According to PW91, Ti2HfSiO8 (No. 12) (+2% biaxial strain parallel to (001)) (remark: doubtful) has a me* of 1.28 mₑ. According to DFT (PBEsol), a sheet of CdF2 has a me* of 0.56 mₑ. According to DFT (PBE), Ga4CaO7 (No. 15) (+2% equibiaxial strain in (001), other strain components zero) has a me* of 0.35 mₑ. At the GFN1-xTB (tight binding) level, a sheet of Mo2W2S7Se (under an in-plane biaxial strain of +1%) shows a me* of 0.47 mₑ. At the DFT (r2SCAN) level, Zn4GeSiO8 (No. 82) shows a me* of 0.32 mₑ. At the PBEsol+U level, CrAgO2 (No. 10) shows a me* of 0.83 mₑ. At the DFT (PBE) level, Ta2LiKO6 (No. 25) (uniaxial [010] strain of +0.8%) shows a me* of 0.49 mₑ. At the PW91 level, WNiO4 (No. 13) (-0.75% biaxial strain parallel to (001)) shows a me* of 0.90 mₑ.